Simulation summary

Q: What does r²SCAN+rVV10 give for HfCl4 adsorbed on a full inhibitor layer of 1,2-ethanedithiol (bound by ethanedithiol + NH2* → C2H5S2* + NH3; 3.4 per nm²) on amorphous Si3N4 with 4.3 NH2 and 4.3 NH per nm² (1.16 nm² cell) (remark: one patch of a glass that a learned potential made; the reference layer relaxed to a lower form; the slab has a lower form)?
A: The nearest-neighbor distance from the molecule's Hf to inhibitor S is 2.81 Å, the vertical position of the precursor's Hf atom relative to the topmost non-hydrogen atom of the unperturbed layer, positive above is 1.4 Å and the net QTAIM (Bader) charge of the adsorbed species is -0.14 e.

Task: estimate the r²SCAN+rVV10 result for tetrakis(dimethylamido)hafnium adsorbed on a full inhibitor layer of methanethiol (bound by MeSH → CH3S* + ½ H2; 6.3 per nm²), less one molecule per cell, on clean Ru(0001) surface (lateral cell area: 1.57 nm²) (remark: the inhibitors move aside, over an unknown barrier).
Answer: nearest-neighbor distance from the molecule's Hf to inhibitor S 2.94 Å, vertical position of the precursor's Hf atom relative to the topmost non-hydrogen atom of the unperturbed layer, positive above 1.0 Å and net QTAIM (Bader) charge of the adsorbed species 0.06 e